Calculated properties

Ni substituting for Al at the coincidence interface of NiAl(110) with N-terminated wurtzite AlN(000-1), 1 antisite/0.93 nm², 8:11 surface-cell match, twist angle 12.4°, strain in AlN of 3.7% and -2.7% by RPBE (remark: the same calculation in r2SCAN missed its lab check; an idealized interface, with no sites tried inside the AlN; the conductor would break within itself first) -> Rice-Wang change in the work of separation per antisite atom (negative if embrittling) (antisite atom on the NiAl fracture surface) 0.23 eV